First-principles data

When Ag diffusion along the Σ5 (310)[001] symmetric tilt grain boundary in fcc Rh is calculated with GGA-PBEsol (remark: the same calculation in r2SCAN missed its lab check), the segregation energy relative to the most stable site in bulk Rh (negative = favourable) is -0.72 eV.